- orthorhombic C2Cl3N (space group Cmc21), at 3 GPa: evGW0@r2SCAN calculated bandgap energy 7.96 eV
- rhombohedral GeSiC2 (space group R3m): r2SCAN+rVV10 ΔH_f 0.25 eV per atom
- hexagonal Zr3TiSb2As2 (space group P-6m2): PBEsol+DMFT max. long-lived d moment (PM state) 0.116 Bohr magnetons, highest instantaneous on-site magnetic moment of the d electrons 1.639 Bohr magnetons, effective mass enhancement 1.086
- monoclinic FeCo3Pd4Ni6 (space group Pm): r2SCAN+rVV10 DOS near E_F (about ±0.4 eV) 0.952 states/eV per atom, spin polarization near E_F -68.97 %, maximum atom-resolved spin moment 3.180 Bohr magnetons
- TaW6Co (space group P4/mmm): PBEsol elastic stiffness constant C13 221.9 GPa, elastic stiffness constant C33 425.2 GPa, elastic stiffness constant C44 119.0 GPa, maximum atom-resolved spin moment 1.228 Bohr magnetons, ν_VRH 0.325, longitudinal wave velocity of the polycrystalline aggregate 4.946 km/s
- rhombohedral ScSiSe3 (space group R-3), under biaxial strain of +3% in the (0001) plane: HSE06+D3 strain component in the direction normal to (0001) -1.671 %
- tetragonal InAl4P4As (space group I-4): DD-r2SCANH calculated smallest direct gap 2.953 eV
- C13H10N4Te5 (space group C2), +1.5% biaxial strain in the (010) plane, other dimensions held: r2SCAN+D4+SOC calculated bandgap energy 1.41 eV
- trigonal MgCu5S5Se (space group P3m1): MS-PBEl DOS near E_F (about ±0.4 eV) 0.687 states/eV per atom
- orthorhombic HfNiSi3 (space group Cmmm): LDA DOS near E_F (about ±0.2 eV) 0.185 states/eV per atom
- orthorhombic Sc7Fe2Te2 (space group Imm2): PET-OMat-S (machine-learned potential) atomic volume 21.4 Å3/atom
- Tl2S (space group P-3m1): r2SCAN elastic stiffness constant C44 9.60 GPa, ν_VRH 0.297, longitudinal wave velocity of the polycrystalline aggregate 1.742 km/s, polycrystalline transverse sound velocity 0.936 km/s, θ_D from elastic constants 98.22 K